Simulation summary

r2SCAN meta-GGA gives orthorhombic LaCuSnSeS₂ in No. 63 a formation enthalpy of -1.2 eV/atom.
r2SCAN meta-GGA predicts that MgVPt2 in P4/mmm has a formation enthalpy of -0.8 eV/atom.
r2SCAN+rVV10 predicts that cubic Cs₂KCmCl₆ in No. 225 has a formation enthalpy of -2.5 eV/atom.
r2SCAN+rVV10 gives monoclinic C₁₅H₁₁AsOS₂ in No. 9 a formation enthalpy of 0.0 eV/atom.
r2SCAN+rVV10 predicts that monoclinic K₃AuH₂ in No. 11 has a formation enthalpy of -0.2 eV/atom.
When H3B3O6 (Pnma) is measured, the formation enthalpy is -188.5 kcal/mol for HBO2 (III, orthorhombic, single crystal, 298 K, solution calorimetry). r2SCAN+rVV10 gives alpha-metaboric acid (H₃B₃O₆) a formation enthalpy of -2.0 eV/atom.
r2SCAN+rVV10 predicts that monoclinic HgC₄N₂H₄Br₂ in No. 12 has a formation enthalpy of -0.1 eV/atom.
r2SCAN meta-GGA gives Eu(IO3)2 in C2/c a formation enthalpy of -1.1 eV/atom.